DFT results

W2Cu in P-3m1 / HSE06 / minimum optical phonon frequency ω_min at the Γ point (imaginary modes negative) 74.36 cm^-1
La6LuScO2 in Fm-3m, cubic / WC / D(E) averaged from about 0.2 eV below to about 0.2 eV above EF 0.903 states/eV per atom
K2AgOBr in P4/mmm, tetragonal / MACE-MPA-0 (machine-learned potential) / heat of formation -1.24 eV per atom
Li3PSe4 in P-43m, cubic / r2SCAN / cell volume per atom 30.5 Å³ per atom
rocksaline MgMoN2 / rMGGAC / calculated bandgap 0.81 eV
Y2AgAl7 in P-4m2, tetragonal / r2SCAN / calculated bandgap 0.00 eV
SrMgZn5 in I-4m2, tetragonal, fixed SrMgAu5 cell / r2SCAN+D4 / D(E) averaged from about 0.2 eV below to about 0.2 eV above EF 0.312 states/eV per atom
LiBiTe2 in R-3m, rhombohedral / r2SCAN / heat of formation -0.61 eV per atom
Mn2PtGe in P4/mmm, tetragonal / r2SCAN / unit-cell edge length a 3.926 Å / lattice constant c 3.866 Å / ρ 10.52 g/cm^3 / mean nearest-neighbor separation 2.755 Å
Pb2HgSeTe2 in P1, triclinic / HSE06 / ρ 7.970 g/cm^3 / mean nearest-neighbor separation 2.844 Å / unit-cell edge length a 4.482 Å / unit-cell parameter b 6.689 Å / lattice constant c 7.465 Å / average nearest-neighbor distance at the 4-coordinate Pb site 3.101 Å
Zr6CN5 in R32, rhombohedral / PBEsol / elastic tensor component C33 642.7 GPa / elastic tensor component C44 57.14 GPa / Hill-averaged Poisson ratio 0.293 / longitudinal wave velocity of the polycrystalline aggregate 7.321 km/s / aggregate shear-wave velocity VS 3.961 km/s / ΘD (elastic) 571.0 K
chalcopyrite AgAlS2, ε_biax = +2.4% in the (110) plane / PET-OMat-S (machine-learned potential) (remark: without LO-TO splitting) / top zone-centre optical mode 405 cm^-1